Calculated properties

TlTeO3F3 [R3, rhombohedral], start: HSE06 | G0W0 from HSE06 | minimum direct G0W0 band gap (HSE06 starting point): 3.49 eV | smallest vertical gap relative to the band gap Eg, both from HSE06-based G₀W₀: 0.06 eV
Co2Si5O12 [I-4, tetragonal] | r2SCAN+U | calculated density: 2.88 g/cm^3 | decomposition energy (negative if stable): 63 meV atom⁻¹